Computed values

## Cd3Zn4O7 in R3m, rhombohedral
SevenNet-l3i5 (machine-learned potential) results
bulk modulus K: 113 GPa